Ru5Rh in Pmm2, No. 25, +1.5% strain applied along the [100] axis by DFT (PBE) => maximum first-shell Ru–neighbour separation r_max 2.763 Å, average Poisson strain -0.341 %